Calculated properties

scalar-relativistic Hartree-Fock predicts that a free pair of neutral indium and tellurium atoms (vs. E_cm, classical scattering on the repulsive part of V(r), lowest state found) (remark: not checked against measurements) has an elastic momentum-transfer cross section Q_m at 100 eV of 5.61 Å², an elastic momentum-transfer cross section Q_m at 300 eV of 3.66 Å², an elastic momentum-transfer cross section Q_m at 1000 eV of 2.09 Å² and an elastic momentum-transfer cross section Q_m at 3000 eV of 1.12 Å².
scalar-relativistic ωB97M-V gives an isolated pair of neutral C and Cl atoms (lowest electronic state found, classical scattering by the repulsive part of the potential, by centre-of-mass energy) (remark: not checked against measurements) an elastic momentum-transfer cross section Q_m at 100 eV of 2.01 Å², an elastic momentum-transfer cross section Q_m at 300 eV of 1.06 Å², an elastic momentum-transfer cross section Q_m at 1000 eV of 0.423 Å² and an elastic momentum-transfer cross section Q_m at 3000 eV of 0.161 Å².